DD-PBE0 on HSE06 geometries run on HfO2 (Pca21), N on O's site next to Zr on Hf's site, charge 0, spin 1/2, on the O site with 3 Hf at a mean 2.10 Å, about C1 symmetry (remark: the electron may be partly the host's own) finished: total hafnium spin population = -0.01 electrons, total nitrogen spin population = 0.83 electrons, total oxygen spin population = 0.18 electrons, total zirconium spin population = -0.01 electrons
PBE0-D3(BJ) on r2SCAN+rVV10 geometries run on amorphous GeSe2, reaction Ge-Se + HCl → Ge-Cl + H-Se of one molecule with one Ge-Se bond, at one 2.4 Å bond picked for a low product, with the attacked Ge bonded to 4 Se, and the leaving Se to 2 Ge at an angle of 79° to the bond (remark: not checked against measurements; a learned potential made the glass) finished: E(pre-reaction complex) − E(empty glass) − E(free molecule) = -0.44 eV
optB88-vdW//rev-vdW-DF2 run on splitting of adsorbed N₂ into 2 adsorbed nitrogen atoms on the rhodium (211) surface carrying 9.4 NH species per square nanometer, 1.07 nm² surface supercell (remark: not checked against measurements; the layer rearranges into a higher form than its reference, and a lower one may exist) finished: ΔE_rxn (species adsorbed separately) = 2.14 eV
PBEsol ΔSCF on r2SCAN geometries run on amorphous Al2O3 between TiN(001) electrodes with 5.2 more O per nm², N atom (bonded to 6 Ti at 2.11 to 2.27 Å; bonded to the added Ti; in the electrode's outer plane) at Ti on Al's site (2.2 Å into the amorphous Al2O3 from the electrode's outer plane) in a stack (remark: atoms' shifts narrowly missed their lab check; one small model of the interface; the stack has a lower, rebuilt form) finished: defect-induced shift in the N 1s binding energy of the same atom = 0.25 eV, N 1s chemical shift due to initial-state effects, relative to the same atom in the defect-free system = 0.30 eV, N 1s chemical shift due to final-state effects, relative to the same atom in the defect-free system = -0.05 eV
HSE06 run on monoclinic ZrO₂, niobium substitutional on zirconium paired with a lanthanum substitutional on zirconium, charge +1, spin 1/2, about C1 symmetry, nucleus: Zr with 7 O at 2.03 to 2.32 Å, 2.23 Å from the atom with the most spin (remark: a lower, rearranged state exists) finished: quadrupole interaction constant eQV_zz/h for zirconium-91 = 26.3 MHz, quadrupole asymmetry parameter = 0.76, Voronoi spin population of the atom = 0.004 electrons, N_s↑ − N_s↓ in the atom's PAW sphere = 0.001 electrons, p-projected spin magnetization within the atom's PAW sphere = 0.002 electrons, d-projected spin magnetization within the atom's PAW sphere = 0.001 electrons
r2SCAN+rVV10 on rescaled rev-vdW-DF2 geometries run on subsurface interstitial B under the Si-terminated PtSi(011) surface, axes b < a < c, 1.3 B atoms/nm², most stable site up to 2.37 Å deep (remark: the same calculation in rev-vdW-DF2 missed its lab check on pure metals; a host atom moved far off its site) finished: B absorption energy E_abs referenced to gas-phase BH₃ − 3/2 H₂ (negative values are exothermic) = 1.07 eV
PBE0-D3(BJ)//ωB97X-D3(BJ) run on the gas-phase ion-pair formation e⁻ + SbMe2(NiPr2) → SbMe2⁻ + NiPr2⁺ (rearranged) + e⁻ (remark: not checked against measurements) finished: E_th (thermochemical, 0 K) = 5.95 eV
rev-vdW-DF2 run on CH₃C(CH)O adsorbed on the Al/Ru-terminated RuAl(110) surface finished: intramolecular C–O bond length of the adsorbed species = 1.36 Å
HSE06 run on ZnGaInO₄ (P2/m), interstitial hydrogen atom paired with an indium vacancy, ordered cation arrangement, at the In site with 6 O nearest neighbours, mean distance 2.19 Å, net magnetization 2 μB in charge state +2 and 1 μB in charge state +1 (remark: the same atoms are lower as another defect; one vibration describes it poorly; such barriers missed their lab check, and real ones can be far lower) finished: classical thermal barrier for electron capture from the 1D configuration-coordinate model, starting charge state +2 = 0.02 eV, classical h⁺ capture barrier (CCD curve crossing, q_initial = +1) = 0.17 eV
r2SCAN+rVV10 run on clean AlAs(001)-c(4×4)β, reaction HCl(g) → Cl* + H* (dissociative adsorption) at the two atoms of one dimer (bare As and bare As), the dimer is the middle one of its block, 1.28 nm² cell finished: Δμ_⊥ per cell (TS minus unreacted surface, positive toward vacuum) = -0.36 e Å, Hirshfeld partial charge of the reacting Cl at the TS = -0.28 e, Hirshfeld partial charge of the reacting H at the TS = 0.01 e, Δμ (outward, per cell), adsorbed products minus pre-step surface = -0.21 e Å
ωB97M-V//ωB97X-D3(BJ) run on gas-phase dissociative electron attachment e⁻ + Cu(dmae)2 → Cu(dmae)⁻ + dmae, dmae: 2-dimethylaminoethoxo (remark: not checked against measurements) finished: E_th (thermochemical, 0 K) = 3.29 eV
r2SCAN + T-matrix and Boltzmann transport run on diamond cubic Si (Fd-3m), substitutional tungsten impurity, net charge: -1, unpaired electrons: 1, free-carrier scattering omitted (remark: this method missed its lab check on dopants that give free carriers; leaves out scattering by the defect's spin or reorientation; sensitive to a small gap between the defect's levels) finished: lattice thermal conductivity κ_L (300 K, 1e17 defects/cm³) = 163 W/m·K, phononic thermal conductivity at 300 K with 1 × 10¹⁸ defects per cubic centimeter = 153 W/m·K, phonon contribution to the thermal conductivity at 300 K with 1 × 10¹⁹ defects per cm³ = 117 W/m·K, lattice thermal conductivity κ_L (300 K, 1e20 defects/cm³) = 54.2 W/m·K
r2SCAN run on Hf atom dissolved interstitially in amorphous W₃₆Si₁₄N₅₀, initially placed in the largest voids and relaxed, averaged over sites (remark: a learned potential made the glass) finished: Hf Bader charge at the local minimum = 2.25 e, V_Bader(Hf) at the energy minimum = 12.0 Å³, magnetic moment on Hf at its relaxed site = 0 μ_B, d_NN of Hf at its relaxed site = 2.08 Å
r2SCAN+rVV10 run on OH adsorbed on a fluorinated α-Al₂O₃(1-102) surface bearing 8.2 terminal F/nm² and 8.2 bridging F/nm², intact molecule, surface coverage 0.82 nm^-2 (remark: the gap nearly closes, so it's sensitive to the cell and method; the surface is metastable, as it has a lower form; a bond of the surface opens) finished: d_min(O_ads-Al_surf) = 1.83 Å, maximum change in O–H bond length upon adsorption = -0.010 Å
DD-PBE0 on HSE06 geometries run on 3C-GaP, gallium vacancy paired with a silicon substitutional on gallium, charge -1, spin 1/2, about C1 symmetry, nucleus: P with 4 Ga at 2.36 to 2.38 Å, 3.84 Å from the atom with the most spin, the lower in isotropic coupling's size of 2 such finished: Voronoi spin population of the atom = 0.042 electrons
DD-PBE0 on HSE06 geometries run on beta-Ga2O3 (C2/m), S on O's site next to Zn on Ga's site, charge 0, spin 1/2, on the Ga site with 4 O at a mean 1.84 Å and the O site with 3 Ga at a mean 1.91 Å, about Cs symmetry, nucleus: S with 1 Zn at 2.31 Å and 2 Ga at 2.31 to 2.32 Å, part of the defect and with the most spin (remark: this charge is never the stable one) finished: C_Q(³³S) = -38.7 MHz, Voronoi spin population of the atom = 0.735 electrons
RPBE//rev-vdW-DF2 run on AlI3 adsorbed on Al/Ni-terminated NiAl(110) precovered with 1.2 iPr-dad per nm², 1.64 nm² cell, iPr-dad: 1,4-diisopropyl-1,4-diazabutadiene (remark: the same calculation in rev-vdW-DF2 missed its lab check on clean surfaces; an adsorbed state may be short-lived) finished: adsorption energy ΔE_ads (exothermic negative) = -0.46 eV
LAK on r2SCAN geometries run on amorphous In-Ga-Zn oxide (In:Ga:Zn = 3:2:1), O atom (neighbours Ga at 1.81 Å (which has 4 O), Ga at 1.88 Å (5 O), In at 2.10 Å (6 O); 3.45 Å from the defect) at an O vacancy holding one H (charge +1; as H on metal; the missing O was bonded to 3 In and 1 Ga; nearest metals In at 2.1 Å, In at 2.3 Å, In at 2.3 Å, Ga at 2.4 Å and Ga at 3.7 Å) (remark: such values missed their lab check; a learned potential made the glass; the sign means little, as η is near 1) finished: NQCC C_Q for ¹⁷O = 3.58 MHz, η (EFG) = 0.94
rev-vdW-DF2 run on splitting of surface-bound HCOOH into surface-bound CHOH and O on the molybdenum (321) surface already carrying 2.4 cyclopentadienyl ligands per square nanometer, 1.67 nm² surface supercell (remark: this method missed its lab check on clean surfaces' barriers; the layer has a lower arrangement that the search missed; any barrier to entering the layer is left out) finished: apparent activation energy relative to the gas-phase reactant = -1.43 eV
CCSD(T)//ωB97X-D3(BJ) run on process e⁻ + Ge(GeH₃)Cl₃ → GeCl₃⁻ + GeH₃ (DEA, gas phase) (remark: not checked against measurements) finished: E_th (thermochemical, 0 K) = -0.89 eV
HSE06 run on HfO2 on GaN(0001), O atom (bonded to 1 N at 1.48 Å and 2 Hf at 2.35 to 2.40 Å; 1.5 Å from the defect's centre; 0.4 Å into the amorphous HfO2 from the interface at the N face (000-1) of GaN) at an N dangling bond (backed by three Ga) (charge +1; 0.9 Å into the GaN from the interface at the N face (000-1) of GaN) in a stack (remark: one small model of the interface; the defect has rebonded away from its first site) finished: IAO atomic charge of oxygen in the electronic ground state = -0.56 e
r2SCAN on HSE06 geometries run on zinc-blende InP (F-43m), antisite indium on the phosphorus sublattice, q = +1, S = 3/2, approximately T_d symmetry finished: total indium spin population = 1.89 electrons, total phosphorus spin population = 1.11 electrons
HSE06//r2SCAN+rVV10 run on Ge(111) with top-site H termination (one H per top Ge atom) and 7.2 F per nm² substituted for H, reaction H(surface) + 1/2 F2(g) → F(surface) + 1/2 H2(g), surface unit cell of 1.25 nm² (remark: r2SCAN+rVV10 missed its lab check on metals) finished: average reaction energy from zero to this coverage = -2.99 eV
ωB97X-D3(BJ) run on Mo(CH₃O)Cl₃ + CH₃OH → Mo(CH₃O)₂Cl₂ + HCl TS (protolysis, gas phase), on the triplet potential energy surface finished: imaginary frequency magnitude = 597 cm-1, sum of Hirshfeld charges on the atoms of the first reactant = -0.04 e, net spin population (α − β) on the first reactant moiety = 1.96